Calculated properties

With GGA-PBE, we obtain for an In-for-Mg substitution in CaMgNi4 [F-43m, No. 216] (1 in 4) a density of electronic states g(E) within roughly 0.4 eV on either side of the Fermi level of 0.899 states/eV per atom.

Calculations on an O-for-N substitution in GeMgN2 [R-3m, No. 166] (1 in 14) with GGA-PBEsol yield a substitutional energy of -1.4 eV.

With HSEsol, we obtain for GeSi [Pmma, No. 51] a calculated minimum direct band gap of 1.133 eV.

Calculations on OSSr2 [R-3m, No. 166] with GGA-PBEsol yield a calculated energy gap of 2.2 eV.

Measurements on N4Si3 (amorphous) find an electron affinity of 2.1 eV. Calculations on the (0001) face of beta-N4Si3 [P63/m, No. 176] (5.8 Å film) with GGA-PBEsol yield an electron affinity χ of 3.9 eV.

Calculations on an Au-for-Pd substitution (site 1 of 3) in Pd4Pt2Si3 [Amm2, No. 38] (1 in 16) with GGA-PBEsol yield a substitutional energy of 1.2 eV.

Calculations on FeNi2Pt [P4/mmm, No. 123] with GGA-PBE yield a density of electronic states g(E) within roughly 0.4 eV on either side of the Fermi level of 0.912 states/eV per atom, an electron spin polarization in an energy window around EF of -50.22 % and a maximum local spin moment of 2.984 μ_B.

Calculations on Fe2Co4InAl [R-3m] with r2SCAN meta-GGA (remark: doubtful: it includes the strain energy of another functional's geometry) yield an E_form of -0.2 eV/atom.

Calculations on a freestanding sheet of BiBr3 [C2/m, No. 12] (1 layer) with DFT-LDA yield an ionisation energy of 7.1 eV.

With GLLB-SC, we obtain for the (110) face of β-O7Si2Y2 (5.4 Å film) a calculated minimum direct band gap of 8.045 eV.

With PW91, we obtain for As4CoCu [P-1, No. 2] a density of electronic states g(E) within roughly 0.2 eV on either side of the Fermi level of 0.280 states/eV per atom.

In experiments on Ni (Fm-3m), the mean surface energy is 2.385 J/m² (high temperature, printed temperature unit doubtful). Calculations on the (311) face of Ni (5.2 Å film) with PET-OMat-S (machine-learned potential) yield a surface energy of 2.5 J/m^2.

In experiments on O2Sn (phase not stated), the electron affinity is 4.3 eV (conduction band minimum relative to vacuum). With GGA-PBEsol, we obtain for the (0001) face of O2Sn [P3121, No. 152] (10.4 Å film) an electron affinity χ of 5.6 eV.

Calculations on Br4Cs2Pd [P4/mmm, No. 123] with r2SCAN meta-GGA yield an average volume per atom of 43 A^3/atom.

Calculations on NbS2ScSe2 [P3m1, No. 156] with PBE+D3(BJ) yield a density of electronic states g(E) within roughly 0.4 eV on either side of the Fermi level of 0.690 states/eV per atom.

Calculations on the (100) face of Al2SSe [Pmn21, No. 31] (3.7 Å film) with DFT-LDA yield an electron affinity χ of 3.7 eV.

Calculations on a Fe-for-Sn substitution in Ge3Si2Sn [P3m1, No. 156] (1 in 4) with r2SCAN meta-GGA (remark: doubtful) yield a substitutional energy of 1.2 eV.

With r2SCAN+rVV10, we obtain for a sheet of AgInI4 [P2/m] (1 layer) a calculated minimum direct band gap of 1.192 eV.

Calculations on CSZr2 MAX phase with DFT-LDA yield a density of electronic states g(E) within roughly 0.4 eV on either side of the Fermi level of 0.231 states/eV per atom.

Calculations on a neutral Hf vacancy (site 1 of 3) in HfZrN2O [Cm] (30-atom cell, from the pure elements) with GGA-PBEsol yield a ΔEf of 9.3 eV.

Calculations on a Ba-for-K substitution (site 1 of 2) in AuC2KN2 [R-3, No. 148] (1 in 6) with GGA-PBE yield a substitutional energy of -0.2 eV.

With GGA-PBEsol, we obtain for a Sn-for-Al substitution (12-fold site) in Al11La3 [C2/m, No. 12] (1 in 22) a substitutional energy of 0.0 eV.

Calculations on a neutral I vacancy (3-fold site) in I2Sr [Pnma, No. 62] (24-atom cell, Sr-rich) with GGA-PBE yield a ΔEf of 0.8 eV.

With RPBE, we obtain for a neutral Hf vacancy in HfO4Zr [P21/m, No. 11] (24-atom cell) a calculated largest Eg near the Fermi energy of 2.491 eV and a calculated highest occupied to lowest unoccupied eigenvalue gap of 0.729 eV.